First-principles data

V_O + F near the interface of a-Al2O3 on a-InGaZnO4, within non-crystalline InGaZnO4, 0.2 Å from interface no. 1
functional: r²SCAN
remark: one site in one model; a lower structure may be missing; not checked against measurements
passivation energy with respect to molecular F2 for E_F at midgap of amorphous InGaZnO4 (exothermic < 0): -3.75 eV
energy change on passivation from HF, evolving 1/2 H2, with the Fermi level at midgap of amorphous InGaZnO4 (exothermic < 0): -0.93 eV

O-deficient site (V_O) with 2 F added, close to the a-HfO2/a-In2O3 interface, within non-crystalline In2O3, 1.3 Å from interface no. 1
functional: HSE
remark: one site in one model; a nearby site is lower; a lower state of another sort isn't counted; a lower structure may be missing; not checked against measurements
passivation energy with respect to molecular F2 for E_F at midgap of amorphous In2O3 (exothermic < 0): -4.08 eV
E_pass for passivation with 2 HF molecules and H2 evolution, negative if exothermic, E_F = midgap of amorphous In2O3: 1.73 eV

vacant O site with 2 additional F near the a-SiO2/a-InGaZnO4 interface (model #2), within non-crystalline InGaZnO4, 1.3 Å from interface no. 2
functional: HSE
remark: one site in one model; a lower structure may be missing; not checked against measurements
passivation energy with respect to molecular F2 for E_F at midgap of amorphous InGaZnO4 (exothermic < 0): -5.08 eV
E_pass for passivation with 2 HF molecules and H2 evolution, negative if exothermic, E_F = midgap of amorphous InGaZnO4: 0.73 eV

O vacancy plus 2 extra F atoms near the interface between (001)-oriented bixbyite In2O3 and an amorphous Al2O3 overlayer, within non-crystalline Al2O3, 1.2 Å from interface no. 1
functional: r²SCAN
remark: one site in one model; a lower structure may be missing; not checked against measurements
passivation energy E_pass relative to F2 molecules at E_F = E_VBM + E_g/2 of bixbyite In2O3 (< 0 if exothermic): -5.92 eV
passivation reaction energy (negative if exothermic) from 2 HF, releasing H2 (Fermi level at mid-gap of bixbyite In2O3): -0.28 eV

a C dangling bond (backed by three Si, a C adatom over a second-layer C) with added F near the interface of SiO2 on the polar faces of 4H-SiC, 0.4 Å into the amorphous SiO2 from interface 1, the Si face, (0001), of 4H-SiC against SiO2
functional: HSE
remark: one site in one model; the site was built around H, so may be tight; a lower structure may be missing; not checked against measurements
passivation energy E_pass vs. F2 molecules at E_F = E_v + E_g/2 of 4H-SiC (exothermic if negative): -3.07 eV
passivation reaction energy (negative if exothermic) from HF, releasing 1/2 H2 (Fermi level at mid-gap of 4H-SiC): -0.16 eV